perovskite-type SrTiO3 with 2 Y on the Ti sublattice and 1 vacancy on the O sublattice per 8 formula units, lowest-energy config. found, stress = 0, SG P1, pseudocubic a ≤ b ≤ c, single domain, 0 K, const. strain | GGA-PBEsol (remark: the same calculation in r2SCAN+rVV10 missed its lab check; the cell is polar, so this may be a frozen ferroelectric's response; omits the quantum motion that keeps real SrTiO3 non-polar) | smallest eigenvalue of the static dielectric tensor: 25.7 | intermediate principal static dielectric constant: 31.1 | static dielectric constant κ along the highest-permittivity principal axis: 36.1